Within r2SCAN meta-GGA, CrTa2S2 (space group I4/mmm) is found to have a shear modulus of 41 GPa and a Young's modulus of 103 GPa.

Si₂O₃ (space group R-3c) was studied in r2SCAN meta-GGA, where its energy of formation equals -2.59 eV/atom.

Within PBEsol+DMFT at 600 K with a fixed double counting, Pd₁₄InTe (space group P4/mmm) is found to have a magnetic ions' share of the states at the poorer edge of the gap by DMFT, taken as 0 if there is no gap or a wide band sets it of 0.00 %.

Within r2SCAN meta-GGA, Mg₄TaN₄ (space group C2/m) is found to have a volume of 11.9 Å³/atom.

The (211) surface of BaAgCuSiSe4 (space group I-4) was studied in r²SCAN+rVV10, where its surface energy equals 0.54 J/m2.

Within r²SCAN+U, Cu₂MnSnO₄ (space group P2/m) is found to have a net moment of 0.00 μB/atom.

Within r2SCAN meta-GGA, cuprostibite (Cu₂Sb) is found to have a density of 8.53 g/cm³, a cohesive energy of 3.41 eV/atom and a states at Fermi level of 0.273 per eV per atom. Experiment gives it a density of 8.339 g/cm³.

AgAlTi₂O₆ (space group P31m) was studied in r2SCAN meta-GGA, where its density equals 5.08 g/cm³, its energy above competing phases equals 64 meV/atom and its cohesive energy equals 6.09 eV/atom.

Cu₂Mg₃MnV₄O₁₆ (space group C2/m) was studied in r²SCAN+U (remark: with a gain too small to trust), where its twist of the spin spiral equals 165 ° per nm, its period of the spin spiral equals 22 Å and its angle from collinear of the spiral's nearest spins that turn equals 49 °.

Within r2SCAN meta-GGA, Ta3BN (space group Cmcm) is found to have a calculated band gap of 0.00 eV.

Within r²SCAN+DMFT at 600 K with a fixed double counting, paramagnetic, NbMnSi (space group P-62m) (double counting: fixed, bands: r2scan, kelvin: 600) is found to have a paramagnet's gap by DMFT of 0.0 eV, a paramagnet's largest lasting local moment along one axis by DMFT of 0.75 μB and a largest instantaneous local moment along one axis by DMFT of 2.05 μB.

Within r2SCAN meta-GGA, MgAlVO₄ (space group Cmcm) is found to have a volume of 10.5 Å³/atom.